Simulation summary

At the r²SCAN+rVV10 level, one H2 molecule in amorphous GeSe2 network (solute at rest in its lowest-energy site in one amorphous cell, centred 3.15 Å from the nearest atom of the solute-free host, minimum solute–host separation r(H–Se) = 3.05 Å) (remark: a learned potential made the glass) shows a highest harmonic normal-mode frequency of the gas species with the glass network fixed of 4320 cm^-1, a 2nd highest harmonic frequency of the guest (host atoms fixed) of 280 cm^-1, a 3rd highest harmonic frequency of the guest (host atoms fixed) of 250 cm^-1, a 4th highest harmonic vibrational wavenumber of the guest in the rigid glass of 190 cm^-1 and a 5th highest harmonic vibrational wavenumber of the guest in the rigid glass of 120 cm^-1.
At the transition-state theory on HSE06-D3(BJ)//r²SCAN+rVV10 level, the etch step (*O)SiF3 + HF(g) + H2O(g) → *OH + H2O(g) + SiF4(g) (HF breaking the last Si-O back bond, with H2O as the proton's relay; once the site has reacted with 2 HF) on α-cristobalite SiO2(101) with 4.9 single Si-OH groups per nm² (periodic surface cell, 1.63 nm² in area) (remark: r2SCAN+rVV10 missed its lab check on barriers; the products lie above the transition state; this method's largest rise lies between other states) shows a log10 of the unimolecular rate constant in s⁻¹ at 25 °C, intermediate to transition state of -2.5, a log10 of the unimolecular rate constant in s⁻¹ at 250 °C, intermediate to transition state of 4.0 and a log10 of the unimolecular rate constant in s⁻¹ at 600 °C, intermediate to transition state of 7.5.